First-principles data

compound  symmetry  functional  states at the Fermi level [per eV per atom]
HoRh intermetallic  Pm-3m  r²SCAN  0.41
Ca2CoAgN  P4/mmm  r²SCAN  0.41
rubidium potassium mercury fluoride Rb<sub>4</sub>KHg<sub>3</sub>F<sub>12</sub>  Im-3m  r²SCAN  0.29
Zr4InGeC2  P-6m2  r²SCAN  0.35
MgPd4Cu  C2/m  r²SCAN  0.45
La<sub>3</sub>PdPt<sub>2</sub> intermetallic  R-3c  r²SCAN  0.59
NdOs4Sb12  Im-3  r²SCAN  0.59
Cu<sub>2</sub>CoGa intermetallic  P4/mmm  r²SCAN  0.23
HfTiRh intermetallic  P4/nmm  r²SCAN  0.54
La<sub>6</sub>CuAg<sub>5</sub> intermetallic  Cmmm  r²SCAN  0.79
BaPdGa3  Cmcm  r²SCAN  0.34
Ba<sub>2</sub>Mg<sub>3</sub>Pd<sub>2</sub> intermetallic  C2/m  r²SCAN  0.51
NbFeRh<sub>2</sub> intermetallic  P4/mmm  r²SCAN  0.50
zirconium gallium germanide Zr<sub>4</sub>GaGe  P4/mcc  r²SCAN  0.74
Ba<sub>3</sub>Sn<sub>5</sub> intermetallic  Fdd2  r²SCAN  0.31
erbium cobalt germanide (ErCo₆Ge₆)  P6/mmm  r²SCAN  0.23
CePuMn<sub>2</sub>As<sub>2</sub>O<sub>2</sub>  P4mm  r²SCAN  0.29
La<sub>5</sub>Al<sub>2</sub>Bi intermetallic  I4/mcm  r²SCAN  0.84
calcium molybdenum telluride CaMo<sub>6</sub>Te<sub>8</sub>  R-3  r2SCAN+rVV10  0.46
copper iron oxide Cu<sub>2</sub>FeO<sub>4</sub>  I4<sub>1</sub>/amd  r2SCAN+U  0.36
ScCu<sub>2</sub>Au<sub>8</sub> intermetallic  C2/m  r²SCAN  0.28
calcium lanthanum silver silicide CaLaAgSi<sub>3</sub>  Fmmm  r²SCAN  0.41
RhPt9Zn2  P4/mmm  r²SCAN  0.85
TiPtAuZn  F-43m  r²SCAN  0.66
Ni2Rh  Cmcm  r²SCAN  0.84
Sr<sub>2</sub>IrIn<sub>8</sub> intermetallic  P4/mmm  r²SCAN  0.40
cerium titanium rhenium nitride Ce<sub>2</sub>TiReN<sub>6</sub>  P2<sub>1</sub>/c  r²SCAN  0.36
niobium gallium carbide Nb<sub>4</sub>GaC<sub>3</sub>  P6<sub>3</sub>/mmc  r²SCAN  0.28
MgNiBN  P4/nmm  r²SCAN  0.12
strontium nickel phosphide SrNi<sub>10</sub>P<sub>6</sub>  Cmce  r²SCAN  0.51
Zr<sub>2</sub>Ir<sub>3</sub>Ga<sub>9</sub> intermetallic  Cmcm  r²SCAN  0.14
molybdenum manganese iron boride Mo<sub>2</sub>MnFe<sub>5</sub>B<sub>2</sub>  P4/mbm  r²SCAN  0.73